DFT results

YTh2MnC3 (P4/mmm) by r2SCAN (remark: the magnetic order is undecided) → magnetization M 0.00 μB/atom
Li3Ni2N2 (lithium nickel nitride) (Pmm2) by r2SCAN → magnetization M 0.01 μB/atom
NiTiGeO5 (P-1) by r2SCAN+U → magnetization M 0.00 μB/atom
NbV7O8 (I-42m) by HSE06 → magnetization M 0.00 μB/atom
BaLaMnF7 (barium lanthanum manganese fluoride) (P-1) by r2SCAN+U (remark: the magnetic order is undecided) → magnetization M 0.50 μB/atom
ZnSbSe (R3m) by r2SCAN+D4 → magnetization M 0.00 μB/atom
Y3GeTaCl5 (P1) by r2SCAN+rVV10 (remark: the magnetic order is undecided) → magnetization M 0.00 μB/atom
K4Na2Co2O5 (potassium sodium cobalt oxide) (P42/mnm) by r2SCAN+U → magnetization M 0.00 μB/atom